First-principles data

Q: What does DFT (r2SCAN) give for FeNi<sub>9</sub>Cu<sub>2</sub> in P4/mmm, #123 (remark: doubtful: it includes the strain energy of another functional's geometry)?
A: The enthalpy of formation is -0.01 eV/atom.

Task: estimate the DFT (PBEsol) result for Mn2FeSi in I4/mmm (remark: doubtful).
Answer: enthalpy of formation -0.38 eV/atom

Q: What does DFT (LDA) give for Cr<sub>3</sub>Co in Pm-3n, #223 (remark: doubtful: it includes the strain energy of another functional's geometry)?
A: The enthalpy of formation is 0.04 eV/atom.

Q: What does DFT (PBEsol) give for chalcopyrite MgSiP2 in I-42d?
A: The enthalpy of formation is -0.42 eV/atom.

Q: What does MACE-MPA-0 (machine-learned potential) give for CuCoBr<sub>2</sub>I<sub>2</sub> in P1, #1?
A: The enthalpy of formation is -0.39 eV/atom.

Q: What does DFT (r2SCAN) give for Cd2HfZrN4 in Imma (Imma order with 46% unlike pairs)?
A: The enthalpy of formation is -0.93 eV/atom.

Q: What does SOGGA give for Sr<sub>2</sub>AgO<sub>2</sub>I in R-3m, #166?
A: The enthalpy of formation is -1.89 eV/atom.

Q: What does hybrid DFT (HSE06) give for TiRuIr<sub>2</sub> in P4/mmm, #123 (remark: doubtful: it includes the strain energy of another functional's geometry)?
A: The enthalpy of formation is -0.67 eV/atom.

Q: What does PET-MAD-S 1.6+D3(BJ) (machine-learned potential) give for LuInCl6 in C2/c?
A: The enthalpy of formation is -2.04 eV/atom.

Q: What does MS1 give for TaNbRuCo<sub>3</sub> in R3m, #160 (remark: doubtful: it includes the strain energy of another functional's geometry)?
A: The enthalpy of formation is -0.22 eV/atom.

Q: What does PET-OMat-S (machine-learned potential) give for TaAlGe in I4mm, #107?
A: The enthalpy of formation is -0.10 eV/atom.

Q: What does hybrid DFT (HSE06) give for ZnGeSe in P3m1, #156?
A: The enthalpy of formation is 0.00 eV/atom.

Q: What does BEEF-vdW give for Na<sub>2</sub>MgZrSeS<sub>3</sub> in C2/m, #12 (C2/m-type order, 44% pairs of dissimilar atoms) (remark: doubtful: it includes the strain energy of another functional's geometry)?
A: The enthalpy of formation is -1.46 eV/atom.

Q: What does DFT (PBEsol) give for Ag12NiIn3 in P4/mmm?
A: The enthalpy of formation is 0.00 eV/atom.

Task: estimate the DFT (PBEsol) result for Pt3Ag2Cu2 in I4mm.
Answer: enthalpy of formation -0.02 eV/atom

Task: estimate the DFT (PBEsol) result for Co<sub>2</sub>Se<sub>3</sub> in P2<sub>1</sub>/m, #11.
Answer: enthalpy of formation -0.36 eV/atom

Task: estimate the DFT (r2SCAN) result for Nb<sub>2</sub>Co<sub>8</sub>NiTa in P3m1, #156 (remark: doubtful: it includes the strain energy of another functional's geometry).
Answer: enthalpy of formation -0.04 eV/atom

Q: What does TM give for Hf<sub>3</sub>Ta<sub>5</sub>N<sub>8</sub> in Amm2, #38?
A: The enthalpy of formation is -1.41 eV/atom.

Q: What does DFT (PBEsol) give for Ga<sub>5</sub>N<sub>2</sub>PAs<sub>2</sub> in R3m, #160?
A: The enthalpy of formation is -0.16 eV/atom.

Task: estimate the DFT (PBEsol) result for KHg<sub>2</sub>F<sub>5</sub> in Immm, #71.
Answer: enthalpy of formation -1.74 eV/atom

Task: estimate the DFT (r2SCAN) result for Ta<sub>5</sub>In<sub>11</sub> in P4mm, #99.
Answer: enthalpy of formation 0.23 eV/atom

Q: What does DFT (r2SCAN) give for LiNbIrAl in F-43m, #216?
A: The enthalpy of formation is -0.75 eV/atom.

Q: What does hybrid DFT (HSE06) give for Ge<sub>6</sub>Se<sub>5</sub>Te in C2/m, #12 (remark: doubtful: it includes the strain energy of another functional's geometry)?
A: The enthalpy of formation is -0.13 eV/atom.

When Bi2S3 (Pnma) is measured, the formation enthalpy is -143.1 kJ/mol (bismuthinite).
Q: What does rev-vdW-DF2 give for bismuthinite (Bi<sub>2</sub>S<sub>3</sub>) in Pnma, #62?
A: The enthalpy of formation is -0.49 eV/atom.